Simulation summary

1. zinc-blende InP (F-43m), Au on In's site, charge +1, spin 3/2, about Td symmetry, nucleus: Au with 4 P at 2.45 to 2.46 Å, part of the defect and with the most spin: PBEsol on HSE06 geometries (remark: transition-metal guests' couplings missed their lab check; the ground state is unsure; a mean over unlike nuclei or directions; not a gapped ground state in this method; the orbital term is left out, and may be large) isotropic part of the ¹⁹⁷Au hyperfine tensor -23.3 MHz, b(¹⁹⁷Au) (A∥ = A_iso + 2b) 0.00 MHz
2. 3C-CSi, Au_Si, 3C polytype, charge -2, spin 1/2, about Cs symmetry, nucleus: Au with 4 C at 2.14 to 2.15 Å, part of the defect, 2.14 Å from the atom with the most spin: DD-PBE0 on HSE06 geometries (remark: transition-metal guests' couplings missed their lab check; the orbital term is left out, and may be large) isotropic part of the ¹⁹⁷Au hyperfine tensor -56.7 MHz, b(¹⁹⁷Au) (A∥ = A_iso + 2b) 19.2 MHz